DFT results

[r2SCAN+rVV10] RbK2TbV2O8 in P-3m1, (0001) surface (remark: 4f levels left out): electron affinity Eea calculated with a semilocal XC functional = 2.54 eV, semilocal IP = 6.33 eV
[r2SCAN+rVV10] SiO2 (silicon(IV) oxide) in #12, (001) slab: electron affinity Eea calculated with a semilocal XC functional = 2.15 eV, semilocal IP = 8.69 eV; vs observed: SiO2 (amorphous): electron affinity 0.9 eV (300 K, approximate), ionisation energy 9.4 eV
[r2SCAN+rVV10] YO(NO3) (yttrium oxide nitrate) in #54, (010) slab: electron affinity Eea calculated with a semilocal XC functional = 5.00 eV, semilocal IP = 8.35 eV
[r2SCAN+rVV10] DyHCl2 in #194, (0001) slab (remark: 4f levels left out): electron affinity Eea calculated with a semilocal XC functional = 2.73 eV, semilocal IP = 7.43 eV
[r2SCAN+rVV10] NaSbF6 (sodium antimony hexafluoride) in #225, (100) slab: electron affinity Eea calculated with a semilocal XC functional = 4.26 eV, semilocal IP = 10.51 eV
[r2SCAN+rVV10] Li5AlSi2O8 in C2, (10-1) surface: electron affinity Eea calculated with a semilocal XC functional = 1.71 eV, semilocal IP = 7.17 eV
[r2SCAN+rVV10] Y2ScN3 in P-3m1, (10-12) surface: electron affinity Eea calculated with a semilocal XC functional = 3.09 eV, semilocal IP = 3.51 eV
[r2SCAN+rVV10] Rb2SnAs2Se6 in #147, (0001) slab: electron affinity Eea calculated with a semilocal XC functional = 3.01 eV, semilocal IP = 3.87 eV
[r2SCAN+rVV10] rhombohedral lanthanum tungsten nitride, (11-20) slab (remark: about 0.9 eV less on a face of like energy): electron affinity Eea calculated with a semilocal XC functional = 4.15 eV, semilocal IP = 5.52 eV
[r2SCAN+rVV10] Na2HgF4 in #141, (001) slab: electron affinity Eea calculated with a semilocal XC functional = 3.98 eV, semilocal IP = 6.73 eV
[r2SCAN+rVV10] post-perovskite magnesium metagermanate in #63, (001) slab (remark: from the mean of two faces 1.6 eV apart; about 1.8 eV less on a face of like energy): electron affinity Eea calculated with a semilocal XC functional = 3.89 eV, semilocal IP = 7.58 eV
[r2SCAN+rVV10] orthorhombic perovskite strontium metaplumbate, (100) slab (remark: about 1.3 eV less on a face of like energy): electron affinity Eea calculated with a semilocal XC functional = 5.70 eV, semilocal IP = 6.73 eV